Calculated properties

When rhombohedral Ba2Hf2Ta13O32 in #148 (no spin) is calculated with r²SCAN, the density is 9.16 g/cm³, the cohesive energy is 7.41 eV/atom and the states at Fermi level is 0.363 per eV per atom. When rocksalt TiN (100) in #225 (slab: large) is calculated with RPBE, the adsorption energy of H by RPBE is 0.40 eV.